We ran HSE06+D3 on tungsten molybdenum sulfide (WMoS₄) (P6̄m2, no. 187) and found that its formation energy is -0.94 eV/atom. We ran r²SCAN+rVV10 on lithium zirconium phosphide (Li₂ZrP₂) (P3̄m1, no. 164) and found that its formation energy is -1.08 eV/atom.